compound  space group  system  theory  remark  ⁶¹Ni anisotropic hyperfine coupling (A$_∥$ − A$_{iso}$)/2 [MHz]
zincite (OZn)  -  Ni substitutional on Zn, charge 0, spin 1, about Cs symmetry, nucleus: Ni with 4 O at 1.96 to 1.99 Å, part of the defect and with the most spin  r2SCAN on HSE06 geometries  transition-metal guests' couplings missed their lab check; the orbital term is left out, and may be large  8.85
N$_2$OSi$_2$  Cmc2$_1$, no. 36  Ni substitutional on Si, charge +1, spin 5/2, about C1 symmetry, nucleus: Ni with 1 O at 1.75 Å and 3 N at 1.85 to 1.89 Å, part of the defect and with the most spin  HSE06  transition-metal guests' couplings missed their lab check; the orbital term is left out, and may be large  -4.48
diamond (C)  -  substitutional Ni impurity, charge -2, spin 1, about C3v symmetry, nucleus: Ni with 4 C at 1.77 to 1.78 Å, part of the defect and with the most spin  DD-PBE0 on HSE06 geometries  transition-metal guests' couplings missed their lab check; the orbital term is left out, and may be large  25.6
hexagonal La2O3  P-3m1  Ni on La's site, charge -2, spin 1/2, about C1 symmetry, nucleus: Ni with 3 O at 1.94 to 2.10 Å and 2 La at 3.00 to 3.02 Å, part of the defect and with the most spin  DD-PBE0 on HSE06 geometries  transition-metal guests' couplings missed their lab check; the orbital term is left out, and may be large  75.6